{"compound": "m-HfO₂", "system": "(Cuᵢ + Lu(Hf)) complex, charge -1, spin 1/2, about C1 symmetry, nucleus: Hf with 7 O at 2.08 to 2.30 Å and 1 Cu at 2.59 Å, 2.59 Å from the atom with the most spin", "method": "DD-PBE0 on HSE06 geometries", "remark": "this charge is never the stable one", "N↑ − N↓ in the atom's Voronoi cell [electrons]": 0.164}
{"compound": "4H-SiC", "system": "(Oᵢ + P(C)) complex, 4H polytype, charge 0, spin 1/2, on the quasi-cubic site of C, about C1 symmetry, nucleus: P with 1 O at 1.56 Å and 3 Si at 2.11 to 2.14 Å, part of the defect, 2.91 Å from the atom with the most spin", "method": "r²SCAN on HSE06 geometries", "remark": "this charge is never the stable one; probably depends on the cell's size; sensitive to the k-mesh", "N↑ − N↓ in the atom's Voronoi cell [electrons]": 0.055}
{"compound": "wurtzite AlN", "system": "(Zr(Al) + Sc(Al)) complex, charge -1, spin 1, about Cs symmetry, nucleus: Sc with 4 N at 2.07 to 2.13 Å, part of the defect, 2.79 Å from the atom with the most spin", "method": "r²SCAN on HSE06 geometries", "N↑ − N↓ in the atom's Voronoi cell [electrons]": 0.460}
{"compound": "α-quartz SiO₂", "system": "(Liᵢ + Al(Si)) complex, charge +1, spin 1/2, about C1 symmetry, nucleus: Si with 4 O at 1.60 to 1.64 Å, 3.85 Å from the atom with the most spin", "method": "PBEsol on HSE06 geometries", "remark": "HSE06, which gave the structure, may spread the hole too far", "N↑ − N↓ in the atom's Voronoi cell [electrons]": -0.001}
{"compound": "ordered Hf₀.₅Zr₀.₅O₂", "space_group": "Pc, No. 7", "system": "(Si(Hf) + N(O)) complex, polar orthorhombic phase, Hf and Zr in alternate (001) planes, charge +2, spin 1/2, on the O site with 2 Hf and 2 Zr at a mean 2.19 Å, about C1 symmetry, nucleus: N with 1 O at 1.36 Å, 1 Si at 1.81 Å and 1 Zr at 2.39 Å, part of the defect and with the most spin", "method": "r²SCAN on HSE06 geometries", "N↑ − N↓ in the atom's Voronoi cell [electrons]": 0.680}
{"compound": "diamond cubic Si", "space_group": "Fd-3m", "system": "Au on Si's site next to interstitial Mn, charge -1, spin 5/2, about C3v symmetry, nucleus: Si with 3 Si at 2.33 to 2.39 Å, 1 Au at 2.43 Å and 1 Mn at 2.76 Å, 2.76 Å from the atom with the most spin, mean of 3 alike", "method": "DFT-HSE06", "remark": "sensitive to the k-mesh", "N↑ − N↓ in the atom's Voronoi cell [electrons]": 0.049, "PAW-sphere s spin population of the atom [electrons]": 0.003, "p-projected spin magnetization within the atom's PAW sphere [electrons]": 0.014, "N_d↑ − N_d↓ in the atom's PAW sphere [electrons]": 0.003}
{"compound": "hexagonal La₂O₃", "space_group": "P3̄m1, No. 164", "system": "(v(La) + Hf(La)) complex, charge -3, spin 1/2, about C1 symmetry, nucleus: La with 7 O at 2.32 to 2.90 Å, 3.75 Å from the atom with the most spin", "method": "DFT-HSE06", "remark": "not fully relaxed; probably depends on the cell's size", "N↑ − N↓ in the atom's Voronoi cell [electrons]": 0.104, "PAW-sphere s spin population of the atom [electrons]": 0.001, "p-projected spin magnetization within the atom's PAW sphere [electrons]": 0.004, "N_d↑ − N_d↓ in the atom's PAW sphere [electrons]": 0.045, "f-projected spin magnetization within the atom's PAW sphere [electrons]": 0.009}
{"compound": "diamond (C)", "system": "(Sn(C) + Mg(C)) complex, charge +2, spin 1, about C3v symmetry, nucleus: C with 4 C at 1.50 to 1.55 Å, 1.5 Å from the atom with the most spin, mean of 3 alike", "method": "r²SCAN on HSE06 geometries", "remark": "probably depends on the cell's size", "N↑ − N↓ in the atom's Voronoi cell [electrons]": 0.004}
{"compound": "cubic InP", "space_group": "F4̄3m, No. 216", "system": "(v(In) + Si(In)) complex, charge -1, spin 1/2, about C1 symmetry, nucleus: P with 3 In at 2.55 to 2.56 Å, with the most spin", "method": "r²SCAN on HSE06 geometries", "N↑ − N↓ in the atom's Voronoi cell [electrons]": 0.699}